Computed values

Crystal & Functional & Remark & log₁₀(doping limit/cm⁻³) \\
\hline
500 °C-annealed ZnS with a ZnSe content of 50% and sodium doping of 10^17 cm⁻³ (growth conditions: 775 °C, anion share 1, 10^−1 bar hydrogen) & our DFT code (r²SCAN) & hydrogen from H2 or its compound with the anion, whichever gives it the lower chemical potential; in holes, at the solubility limit & 17.38 \\
Zn-doped GaP (10^19.3 cm⁻³) grown at 1000 °C with an anion share of 0.48 & VASP (PBEsol with hybrid band edges) & in holes, at the solubility limit & 19.44 \\
SnO grown in a hydrogen ambient (10^−2.5 bar, 450 °C, anion share 1) with Na at a doping level of 10^18.85 cm⁻³ and given a post-growth anneal at 275 °C & our DFT code (r²SCAN) & hydrogen from H2 or its compound with the anion, whichever gives it the lower chemical potential; in holes, at the solubility limit & 19.68 \\
CdTe with a ZnTe content of 20% and arsenic doping of 10^17.6 cm⁻³, for a growth temperature of 520 °C and an anion share of 0.2 & our DFT code (r²SCAN) & in holes, at the solubility limit & 19.30 \\
hexagonal 4H-SiC with Ga at a doping level of 10^20.6 cm⁻³ (growth conditions: 2200 °C, anion share 1) & HSE06 defect energies in mass action & in holes, at the solubility limit & 17.57 \\
Ge, doped with 10^20.29 cm⁻³ Ga, grown at 420 °C & VASP (PBEsol with hybrid band edges) & in holes, at the solubility limit & 20.15 \\
hexagonal 4H-SiC with Al at a doping level of 10^20.3 cm⁻³ (growth conditions: 2100 °C, anion share 1) & our DFT code (r²SCAN) & in holes, at the solubility limit & 20.57 \\
BAs grown in a hydrogen ambient (10^−1 bar, 900 °C, anion share 0.5) with Be at a doping level of 10^20.35 cm⁻³ and given a post-growth anneal at 700 °C & VASP (PBEsol with hybrid band edges) & in holes, at the solubility limit & 19.22 \\
Be-doped BP (10^19.7 cm⁻³) grown at 1100 °C with an anion share of 0.29 & HSE (25% exact exchange, 33% in cubic BN) defect energies in mass action & in holes, at the solubility limit & 18.83 \\
Si-doped AlSb (10^18.7 cm⁻³) grown at 525 °C with an anion share of 0.4 & our DFT code (r²SCAN) & in holes, at the solubility limit & 18.32 \\
GaAs grown in a hydrogen ambient (10^−1 bar, 950 °C, anion share 0.75) with Be at a doping level of 10^20.55 cm⁻³ and given a post-growth anneal at 550 °C & VASP (PBEsol with hybrid band edges) & in holes, at the solubility limit & 20.27 \\
MoS2, doped with 10^19 cm⁻³ Nb, grown at 475 °C with anion share 0.1 & HSE06 defect energies with mass action & in holes, at the solubility limit & 18.15 \\
BP grown in a hydrogen ambient (10^−3 bar, 900 °C, anion share 0.25) with Be at a doping level of 10^18.5 cm⁻³ and given a post-growth anneal at 575 °C & VASP (PBEsol with hybrid band edges) & in holes, at the solubility limit & 18.26 \\
As-doped ZnTe (10^17.4 cm⁻³) grown at 950 °C with an anion share of 0.5 & our DFT code (r²SCAN) & in holes, at the solubility limit & 20.17 \\
Ge, doped with 10^20.47 cm⁻³ B, grown at 900 °C & VASP (PBEsol) & in holes, at the solubility limit & 19.72 \\
B-doped diamond (C) with a dopant concentration of 10^19 cm⁻³, annealed at 600 °C after growth at 1100 °C and a hydrogen pressure of 10^−1 bar & VASP (PBEsol) & hydrogen from H2 or its compound with the anion, whichever gives it the lower chemical potential; in holes, at the solubility limit & 18.28 \\
silicon grown at 700 °C with boron and arsenic doping concentrations of 10^19.15 and 10^19.1 cm⁻³ & VASP (PBEsol with hybrid band edges) & in holes, at the solubility limit & 17.45 \\
As/O co-doped ZnTe (As: 10^17.5 cm⁻³, O: 10^17.4 cm⁻³, growth temperature: 700 °C, anion share: 0) & VASP (PBEsol) & in holes, at the solubility limit & 18.11 \\
As-doped MoTe2 (10^15.8 cm⁻³) grown at 800 °C with an anion share of 0.4 & VASP (PBEsol with hybrid band edges) & in holes, at the solubility limit & 17.83 \\
P-doped CdTe (10^17.5 cm⁻³) grown at 480 °C with an anion share of 0.3 & VASP (PBEsol with hybrid band edges) & in holes, at the solubility limit & 16.53 \\
400 °C-annealed InAs with a GaAs content of 47% and zinc doping of 10^16.1 cm⁻³ (growth conditions: 900 °C, anion share 0.2, 10^−1 bar hydrogen) & VASP (PBEsol) & in holes, at the solubility limit & 20.51 \\
gallium-doped Si–28% Ge alloy grown at 900 °C with a dopant concentration of 10^19.45 cm⁻³ & VASP (PBEsol with hybrid band edges) & in holes, at the solubility limit & 19.92 \\
SnSe with a SnS content of 35% and sodium doping of 10^19.9 cm⁻³, for a growth temperature of 700 °C and an anion share of 1 & HSE (33% exact exchange) defect energies in mass action & in holes, at the solubility limit & 20.16 \\
Na-doped SnSe (10^18.92 cm⁻³) grown at 350 °C with an anion share of 0.9 & VASP (PBEsol with hybrid band edges) & in holes, at the solubility limit & 19.55 \\
Be-doped GaSb (10^20.56 cm⁻³) grown at 700 °C with an anion share of 0.9 & our DFT code (r²SCAN) & in holes, at the solubility limit & 20.64 \\
as-grown Si:Ga (Ga concentration 10^19.85 cm⁻³, growth at 900 °C) & VASP (PBEsol with hybrid band edges) & in holes, at the solubility limit & 19.47 \\
AlGaN with 90% Al content doped with 10^17.6 cm⁻³ of silicon and grown at 1300 °C under Δμ(N) = −0.18 eV & our DFT code (r²SCAN, Freysoldt) & the most electrons that any dose of the donor gives & 17.17 \\
650 °C-annealed MoTe2 with a MoSe2 content of 10% and niobium doping of 10^20.2 cm⁻³ (growth conditions: 675 °C, anion share 0.6, 10^−0.5 bar hydrogen) & VASP (PBEsol with hybrid band edges) & in holes, at the solubility limit & 21.15 \\
GaSb grown in a hydrogen ambient (10^−2 bar, 625 °C, anion share 0.5) with Si at a doping level of 10^19.35 cm⁻³ and given a post-growth anneal at 450 °C & VASP (PBEsol) & in holes, at the solubility limit & 20.17 \\
400 °C-annealed SnS with a SnSe content of 10% and sodium doping of 10^18.55 cm⁻³ (growth conditions: 400 °C, anion share 1, 10^−1.5 bar hydrogen) & our DFT code (r²SCAN) & hydrogen from H2 or its compound with the anion, whichever gives it the lower chemical potential; in holes, at the solubility limit & 20.30 \\
Mg-doped GaAs (10^20.58 cm⁻³) grown at 900 °C with an anion share of 0.6 & our DFT code (r²SCAN) & in holes, at the solubility limit & 19.71 \\
InSe, doped with 10^17.95 cm⁻³ Cd, grown at 650 °C with anion share 1 & our DFT code (r²SCAN) & in holes, at the solubility limit & 17.44 \\